Compound & Symmetry & Case & Theory & Remark & Result \\
\hline
hexagonal CaAgAs & P-62m & holes in the valence band & r2SCAN with spin–orbit coupling & The undoped crystal's own electrons and holes change the coefficient by 10 μV/K or more up to 10¹⁸ per cm³ at 300 K, up to 10¹⁹ at 600 K and up to 10¹⁹ at 900 K, and the second set's often at heavier doping and lower temperature too. Those values hang on the gap, and on giving electrons and holes the same relaxation time. r2SCAN usually makes a gap too narrow. HSE06 gives these bands a gap of 0.07 eV & Seebeck coefficient S at T = 600 K and doping concentration 1e+18 cm⁻³ 43 μV/K; Seebeck coefficient S at T = 600 K and doping concentration 1e+19 cm⁻³ 109 μV/K; Seebeck coefficient S at T = 600 K and doping concentration 1e+20 cm⁻³ 68 μV/K \\
Sr2ZnAsN & P21/m & holes & r2SCAN with spin–orbit coupling & The undoped crystal's own electrons and holes change the coefficient by 10 μV/K or more up to 10¹⁸ per cm³ at 900 K, and the second set's often at heavier doping and lower temperature too. Those values hang on the gap, and on giving electrons and holes the same relaxation time. r2SCAN usually makes a gap too narrow. HSE06 gives these bands a gap of 1.50 eV & Seebeck coefficient S at T = 600 K and doping concentration 1e+18 cm⁻³ 541 μV/K; Seebeck coefficient S at T = 600 K and doping concentration 1e+19 cm⁻³ 345 μV/K; Seebeck coefficient S at T = 600 K and doping concentration 1e+20 cm⁻³ 165 μV/K; Seebeck coefficient S at T = 600 K and doping concentration 1e+21 cm⁻³ 31 μV/K \\
orthorhombic ordered Sr0.5Ca0.5CO3 & Pmc21 & negative charge carriers (e⁻) & r2SCAN with spin–orbit coupling & - & Seebeck coefficient S at T = 600 K and doping concentration 1e+18 cm⁻³ -630 μV/K; Seebeck coefficient S at T = 600 K and doping concentration 1e+19 cm⁻³ -432 μV/K; Seebeck coefficient S at T = 600 K and doping concentration 1e+20 cm⁻³ -244 μV/K; Seebeck coefficient S at T = 600 K and doping concentration 1e+21 cm⁻³ -102 μV/K \\
orthorhombic Rb2Li14Pb3O14 & Immm & negative charge carriers (e⁻) & r2SCAN with spin–orbit coupling & - & Seebeck coefficient S at T = 600 K and doping concentration 1e+18 cm⁻³ -518 μV/K; Seebeck coefficient S at T = 600 K and doping concentration 1e+19 cm⁻³ -322 μV/K; Seebeck coefficient S at T = 600 K and doping concentration 1e+20 cm⁻³ -145 μV/K; Seebeck coefficient S at T = 600 K and doping concentration 1e+21 cm⁻³ -39 μV/K \\
monoclinic Sr6Y2Al4O15 & C2 & holes in the valence band & r2SCAN with spin–orbit coupling & The holes are so heavy that they may hop rather than move in bands, which the calculation assumes & Seebeck coefficient S at T = 600 K and doping concentration 1e+18 cm⁻³ 798 μV/K; Seebeck coefficient S at T = 600 K and doping concentration 1e+19 cm⁻³ 600 μV/K; Seebeck coefficient S at T = 600 K and doping concentration 1e+20 cm⁻³ 402 μV/K; Seebeck coefficient S at T = 600 K and doping concentration 1e+21 cm⁻³ 210 μV/K \\
antiferrodistortive strontium titanium oxide & - & negative charge carriers (e⁻) & r2SCAN with spin–orbit coupling & - & Seebeck coefficient S at T = 600 K and doping concentration 1e+18 cm⁻³ -712 μV/K; Seebeck coefficient S at T = 600 K and doping concentration 1e+19 cm⁻³ -514 μV/K; Seebeck coefficient S at T = 600 K and doping concentration 1e+20 cm⁻³ -318 μV/K; Seebeck coefficient S at T = 600 K and doping concentration 1e+21 cm⁻³ -139 μV/K \\
MgCdSn2As4 & I-4 & holes & HSE06 with spin–orbit coupling & - & Seebeck coefficient S at T = 600 K and doping concentration 1e+18 cm⁻³ 567 μV/K; Seebeck coefficient S at T = 600 K and doping concentration 1e+19 cm⁻³ 372 μV/K; Seebeck coefficient S at T = 600 K and doping concentration 1e+20 cm⁻³ 196 μV/K; Seebeck coefficient S at T = 600 K and doping concentration 1e+21 cm⁻³ 81 μV/K \\
hexagonal strontium hydroxide chloride (Sr(OH)Cl) & P63mc & negative charge carriers (e⁻) & HSE06 with spin–orbit coupling & - & Seebeck coefficient S at T = 600 K and doping concentration 1e+18 cm⁻³ -469 μV/K; Seebeck coefficient S at T = 600 K and doping concentration 1e+19 cm⁻³ -274 μV/K; Seebeck coefficient S at T = 600 K and doping concentration 1e+20 cm⁻³ -107 μV/K \\
monoclinic YSc5N6 & C2/m & holes in the valence band & HSE06 with spin–orbit coupling & - & Seebeck coefficient S at T = 600 K and doping concentration 1e+18 cm⁻³ 586 μV/K; Seebeck coefficient S at T = 600 K and doping concentration 1e+19 cm⁻³ 390 μV/K; Seebeck coefficient S at T = 600 K and doping concentration 1e+20 cm⁻³ 203 μV/K; Seebeck coefficient S at T = 600 K and doping concentration 1e+21 cm⁻³ 67 μV/K \\
tetragonal NdCuOTe & P4/nmm & holes in the valence band & r2SCAN with spin–orbit coupling & - & Seebeck coefficient S at T = 600 K and doping concentration 1e+18 cm⁻³ 570 μV/K; Seebeck coefficient S at T = 600 K and doping concentration 1e+19 cm⁻³ 374 μV/K; Seebeck coefficient S at T = 600 K and doping concentration 1e+20 cm⁻³ 198 μV/K; Seebeck coefficient S at T = 600 K and doping concentration 1e+21 cm⁻³ 82 μV/K \\
Ca3Cu2Zn2As4 & P-3m1 & holes & HSE06 with spin–orbit coupling & - & Seebeck coefficient S at T = 600 K and doping concentration 1e+18 cm⁻³ 446 μV/K; Seebeck coefficient S at T = 600 K and doping concentration 1e+19 cm⁻³ 268 μV/K; Seebeck coefficient S at T = 600 K and doping concentration 1e+20 cm⁻³ 112 μV/K \\
trigonal BiAlTeO6 & P312 & negative charge carriers (e⁻) & r2SCAN with spin–orbit coupling & - & Seebeck coefficient S at T = 600 K and doping concentration 1e+18 cm⁻³ -574 μV/K; Seebeck coefficient S at T = 600 K and doping concentration 1e+19 cm⁻³ -378 μV/K; Seebeck coefficient S at T = 600 K and doping concentration 1e+20 cm⁻³ -199 μV/K; Seebeck coefficient S at T = 600 K and doping concentration 1e+21 cm⁻³ -76 μV/K \\
monoclinic MgCd2Te3 & Cc & negative charge carriers (e⁻) & r2SCAN with spin–orbit coupling & - & Seebeck coefficient S at T = 600 K and doping concentration 1e+18 cm⁻³ -334 μV/K; Seebeck coefficient S at T = 600 K and doping concentration 1e+19 cm⁻³ -155 μV/K; Seebeck coefficient S at T = 600 K and doping concentration 1e+20 cm⁻³ -49 μV/K \\
Cd2GeP4 & Pnma & holes & r2SCAN with spin–orbit coupling & The undoped crystal's own electrons and holes change the coefficient by 10 μV/K or more up to 10¹⁸ per cm³ at 900 K, and the second set's often at heavier doping and lower temperature too. Those values hang on the gap, and on giving electrons and holes the same relaxation time. r2SCAN usually makes a gap too narrow. HSE06 gives these bands a gap of 1.26 eV & Seebeck coefficient S at T = 600 K and doping concentration 1e+18 cm⁻³ 592 μV/K; Seebeck coefficient S at T = 600 K and doping concentration 1e+19 cm⁻³ 396 μV/K; Seebeck coefficient S at T = 600 K and doping concentration 1e+20 cm⁻³ 207 μV/K; Seebeck coefficient S at T = 600 K and doping concentration 1e+21 cm⁻³ 74 μV/K \\
monoclinic CsGaHP3O10 & C2 & holes in the valence band & HSE06 with spin–orbit coupling & The holes are so heavy that they may hop rather than move in bands, which the calculation assumes & Seebeck coefficient S at T = 600 K and doping concentration 1e+18 cm⁻³ 804 μV/K; Seebeck coefficient S at T = 600 K and doping concentration 1e+19 cm⁻³ 606 μV/K; Seebeck coefficient S at T = 600 K and doping concentration 1e+20 cm⁻³ 407 μV/K; Seebeck coefficient S at T = 600 K and doping concentration 1e+21 cm⁻³ 205 μV/K \\
thortveitite-type magnesium pyroarsenate & - & negative charge carriers (e⁻) & r2SCAN with spin–orbit coupling & - & Seebeck coefficient S at T = 600 K and doping concentration 1e+18 cm⁻³ -474 μV/K; Seebeck coefficient S at T = 600 K and doping concentration 1e+19 cm⁻³ -279 μV/K; Seebeck coefficient S at T = 600 K and doping concentration 1e+20 cm⁻³ -110 μV/K \\
Y2Se2S & Cmcm & electrons & r2SCAN with spin–orbit coupling & The undoped crystal's own electrons and holes change the coefficient by 10 μV/K or more up to 10¹⁸ per cm³ at 900 K, and the second set's often at heavier doping and lower temperature too. Those values hang on the gap, and on giving electrons and holes the same relaxation time. r2SCAN usually makes a gap too narrow. HSE06 gives these bands a gap of 1.27 eV & Seebeck coefficient S at T = 600 K and doping concentration 1e+18 cm⁻³ -516 μV/K; Seebeck coefficient S at T = 600 K and doping concentration 1e+19 cm⁻³ -320 μV/K; Seebeck coefficient S at T = 600 K and doping concentration 1e+20 cm⁻³ -142 μV/K \\
orthorhombic ScSbTe3 & Pnma & negative charge carriers (e⁻) & HSE06 with spin–orbit coupling & - & Seebeck coefficient S at T = 600 K and doping concentration 1e+18 cm⁻³ -579 μV/K; Seebeck coefficient S at T = 600 K and doping concentration 1e+19 cm⁻³ -381 μV/K; Seebeck coefficient S at T = 600 K and doping concentration 1e+20 cm⁻³ -186 μV/K; Seebeck coefficient S at T = 600 K and doping concentration 1e+21 cm⁻³ -27 μV/K \\
tetragonal ordered In0.5Al0.5Te & I4/mcm & negative charge carriers (e⁻) & HSE06 with spin–orbit coupling & - & Seebeck coefficient S at T = 600 K and doping concentration 1e+18 cm⁻³ 24 μV/K; Seebeck coefficient S at T = 600 K and doping concentration 1e+19 cm⁻³ -166 μV/K; Seebeck coefficient S at T = 600 K and doping concentration 1e+20 cm⁻³ -125 μV/K \\
MgCdSe2 & R3m & electrons & HSE06 with spin–orbit coupling & - & Seebeck coefficient S at T = 600 K and doping concentration 1e+18 cm⁻³ -351 μV/K; Seebeck coefficient S at T = 600 K and doping concentration 1e+19 cm⁻³ -167 μV/K; Seebeck coefficient S at T = 600 K and doping concentration 1e+20 cm⁻³ -51 μV/K \\
monoclinic tin diiodide (SnI2) & C2/m & negative charge carriers (e⁻) & r2SCAN with spin–orbit coupling & - & Seebeck coefficient S at T = 600 K and doping concentration 1e+18 cm⁻³ -547 μV/K; Seebeck coefficient S at T = 600 K and doping concentration 1e+19 cm⁻³ -353 μV/K; Seebeck coefficient S at T = 600 K and doping concentration 1e+20 cm⁻³ -193 μV/K; Seebeck coefficient S at T = 600 K and doping concentration 1e+21 cm⁻³ -62 μV/K \\
Ba3(PSe4)(PO4) & P-1 & holes & HSE06 with spin–orbit coupling & - & Seebeck coefficient S at T = 600 K and doping concentration 1e+18 cm⁻³ 576 μV/K; Seebeck coefficient S at T = 600 K and doping concentration 1e+19 cm⁻³ 378 μV/K; Seebeck coefficient S at T = 600 K and doping concentration 1e+20 cm⁻³ 182 μV/K; Seebeck coefficient S at T = 600 K and doping concentration 1e+21 cm⁻³ 48 μV/K \\
kyanite (Al2SiO5) & - & negative charge carriers (e⁻) & r2SCAN with spin–orbit coupling & - & Seebeck coefficient S at T = 600 K and doping concentration 1e+18 cm⁻³ -471 μV/K; Seebeck coefficient S at T = 600 K and doping concentration 1e+19 cm⁻³ -277 μV/K; Seebeck coefficient S at T = 600 K and doping concentration 1e+20 cm⁻³ -108 μV/K \\
chalcopyrite CuGaTe2 & I-42d & holes & HSE06 with spin–orbit coupling & - & Seebeck coefficient S at T = 600 K and doping concentration 1e+18 cm⁻³ 524 μV/K; Seebeck coefficient S at T = 600 K and doping concentration 1e+19 cm⁻³ 328 μV/K; Seebeck coefficient S at T = 600 K and doping concentration 1e+20 cm⁻³ 154 μV/K; Seebeck coefficient S at T = 600 K and doping concentration 1e+21 cm⁻³ 56 μV/K \\